DFT results

Q: What does RPBE//rev-vdW-DF2 give for CH3CCH3* → CH3CCH2* + H* on C49 TiSi2(021) (Si-terminated, a < c < b setting) (remark: not checked against measurements)?
A: The reaction energy relative to isolated adsorbed species, without coadsorbate interactions is -0.18 eV.

Task: estimate the r2SCAN+rVV10//rev-vdW-DF2 result for breakdown of SiCl(CH3)2 already adsorbed on iridium (111) into SiClCH3* and CH3* (remark: not checked against measurements).
Answer: reaction energy relative to isolated adsorbed species, without coadsorbate interactions -0.38 eV